Calculated properties

harmonic transition-state theory on optB88-vdW//rev-vdW-DF2 predicts that the surface reaction Ti(CH3)Cl3_ads + H_ads → Ti(CH3)Cl2_ads + HCl_ads on Si-terminated C54-TiSi2(111) (remark: the same calculation in rev-vdW-DF2 missed its lab check on barriers) has a log10 of the forward rate constant in s⁻¹ (200 °C, per site at unit coverages) of -2.9, a log10 of the forward rate constant in s⁻¹ (300 °C, per site at unit coverages) of 0.0 and a log10 of the forward rate constant in s⁻¹ (400 °C, per site at unit coverages) of 2.1.